{"compound": "reactant complex of the gas-phase ligand exchange Ru(Me-amd)2(CO)2 + BCl3 → Ru(Me-amd)Cl(CO)2 + BCl2N(C(CH3)(NCH3))(CH3)", "system": "singlet; Me-amd: N,N'-dimethylacetamidinate", "method": "ωB97X-D3(BJ)", "d(B–N) for the bond formed by the reaction [angstrom]": 1.58, "bond order (Mayer) of the B–N bond formed on going from reactants to products": 0.83}
{"compound": "the sixth transition state in the aqueous cleavage of the B-N bond of B(NH2)2-NHB(NH2)2 (a cluster model of boron nitride) by acid hydrolysis with H3O⁺", "system": "3 further explicit waters, etchant at 1 mol/L, associative path; at this point: B-N breaks", "method": "B3LYP-D4/C-PCM", "length of the B–N bond to the leaving group [angstrom]": 2.351, "magnitude of the imaginary vibrational frequency [cm⁻¹]": 149}